DFT results

* ZnGaInO₄, PKA on the O sublattice, Ga/Zn-ordered layered cell with b shortest and c longest, coordinated by 1 Ga and 3 In, 182-atom cell, 0 K, kick direction [-0.93 1 -0.13], 51° off the closest bond direction, missing the O atom 3.3 Å downrange by 0.7 Å, one MD trajectory at 20.6 eV recoil energy: r2SCAN molecular dynamics (remark: may be off, as a trajectory didn't conserve energy well) potential energy relative to the perfect crystal at 312.97 fs 11.84 eV, potential energy relative to the perfect crystal at 470.46 fs 9.92 eV
* bare Ru(0001), C atom (in C2H6N; bonded to 3 H and N; one of 2 alike) of the adsorbed product of the step Ti(NMe2)4 → Ti(NMe2)3* + NMe2*, coverage 0.99 per nm²: RPBE ΔSCF on r2SCAN+rVV10 geometries (remark: not checked against measurements; the product may have lower forms) core-level C 1s binding-energy shift (relative to C bonded to 3 H and N in gaseous Ti(NMe2)4, a mean over 8 such atoms, after adding the adsorbate-free surface's work function) -0.67 eV
* the reaction TiCpCl3* → TiCpCl2* + Cl* on Al-terminated Al3Ti(110) precovered with 2.9 CH3CH(CH2)CH3 per nm², 1.4 nm² cell: r2SCAN+rVV10//rev-vdW-DF2 (remark: the same calculation in rev-vdW-DF2 missed its lab check on clean surfaces' barriers; the program warned about an electronic state; the layer rearranges into a higher form than its reference, and a lower one may exist; the search may have missed a lower arrangement of the layer) activation energy from the adsorbed reactant 0.23 eV
* ZrB₂ [No. 191], Inᵢ: RPBE on r2SCAN geometries (remark: not checked against measurements; may not be converged with the cell's size; it pushes an atom of B off its site) In defect formation energy (reference: elemental bulk In) 11.39 eV
* diffusion of the O self-interstitial along the (120) twin boundary in monoclinic HfO2, in the -2 charge state: r²SCAN (remark: this method missed its lab check; no finite-size charge correction) energy barrier to migration along [001] 0.29 eV
* zero-bias junction of FE Hf₀.₅Zr₀.₅O₂(001) (Pca2_1) with Ti-terminated TiN(111) on both sides, t_FE = 10 cation layers, ordered cations, B1-TiN strained to the FE lattice, abrupt monodomain model, P vs. cubic fluorite: RPBE on r2SCAN+rVV10 geometries (remark: the same calculation in r2SCAN+rVV10 missed its lab check; includes any change in the interface's bonding) change in the interfacial barrier E_C − E_F on ferroelectric switching (P away from minus toward the electrode) 0.43 eV
* zinc blende InP [No. 216], (N(P)–P(In)) defect complex, charge 0, atom: P with 3 P at 2.26 Å, part of the defect: PBEsol ΔSCF on r2SCAN geometries (remark: such values missed their lab check, which had only other elements; one k-point can split like atoms by about 0.3 eV) change in phosphorus 2p binding energy from its perfect-crystal value 1.59 eV
* cyclo[C(CH₂CO)CHCHCHCH]_ads → cyclo[C(CH₂C)CHCHCHCH]_ads + O_ads at the iridium (100) surface: optB88-vdW//rev-vdW-DF2 (remark: not checked against measurements) ΔE of reaction with adsorbates at infinite separation 0.01 eV
* Si₀.₅Ge₀.₅(100) with OH and H coadsorbed at the Si and Ge sites, respectively, of every dimer, on alternate sides of the row, F atom (bonded to Si of the surface; one of 2 alike) of reacted F2 (split into 2 × F (on Si)), adsorbed at a surface density of 0.82 × 10¹⁴ per cm²: r2SCAN+rVV10 (remark: one random arrangement of the alloy; other products may be lower) bond length between adsorbate F and surface Si 1.59 Å, height h above the top non-H atom of the adsorbate-free slab 0.5 Å
* interstitial H in amorphous In-Si-Zn-O with an In:Si:Zn atomic ratio of 3:1:2, site-averaged value: HSE (remark: a learned potential made the glass; not checked against measurements; in r2SCAN it would probably ionise first at some sites; a larger cell would probably lower r2SCAN's barrier at some sites) lowest single-hop barrier from metal-bound H to hydroxyl, charge state -1 1.04 eV
* BiSbTe₃ [No. 10], Ga(Sb), alloy with ordered site occupancies: r2SCAN+rVV10 with HSE06 band edges (remark: an unsure finite-size correction; a lower state may be missing; such peaks were too low in GaN; this method missed its lab check on levels) emission peak energy for radiative hole capture in charge state -2 0.25 eV
* Ga dangling bond with As, As, O back bonds plus an extra S, near the interface of Al₂O₃ and cation-terminated In₀.₅Ga₀.₅As(001), interface 1 (cation-terminated upper (001) face of In₀.₅Ga₀.₅As under Al₂O₃), 0.4 Å into In₀.₅Ga₀.₅As: HISS (remark: one site in one model; the site was built around H, so may be tight; a lower structure may be missing; the passivant also bonds to other atoms; not checked against measurements) E_bind of S (isolated-atom reference, positive = stable against loss of the atom), same charge +1 with and without the atom 3.35 eV, E_bind of S (isolated-atom reference, positive = stable against loss of the atom), same charge 0 with and without the atom 3.21 eV, E_bind of S (isolated-atom reference, positive = stable against loss of the atom), same charge -1 with and without the atom 4.43 eV, binding energy relative to an isolated S atom (positive if bound) with the Fermi level at the valence band maximum of In₀.₅Ga₀.₅As 3.35 eV, energy released on binding a free S atom with the Fermi level in the middle of the In₀.₅Ga₀.₅As band gap 3.35 eV, binding energy relative to an isolated S atom with the Fermi level at the conduction band minimum of In₀.₅Ga₀.₅As (positive = bound) 3.92 eV